Relaxed structures from a DFT study of the gas-phase ligand exchange TiCpCl3 + AlCl3 → TiCl4 + AlCpCl2

They can include metastable forms and fragments. Learned potentials proposed many of the starting structures.

The reactants' complex (1 Al, 5 C, 6 Cl, 5 H and 1 Ti atoms, singlet), relaxed in ωB97X-D3(BJ):
18
pbc="F F F"
Ti 1.015 0.295 -0.656
C -0.521 1.356 0.709
H -1.378 1.84 0.243
C 0.755 1.937 0.929
H 1.046 2.956 0.674
C 1.601 0.943 1.488
H 2.653 1.066 1.74
C 0.855 -0.256 1.587
H 1.235 -1.223 1.916
C -0.46 0.003 1.114
H -1.267 -0.727 1.048
Cl 0.266 -1.771 -1.461
Cl 3.154 -0.123 -0.891
Cl 0.572 1.72 -2.24
Al -2.046 -1.984 -1.557
Cl -2.48 -2.913 0.288
Cl -2.693 0.024 -1.654
Cl -2.307 -3.143 -3.276
